* Ca23ZnTi4O32 (Cmmm), (001) surface: DFT (r2SCAN) surface energy per unit area 0.7 J/m2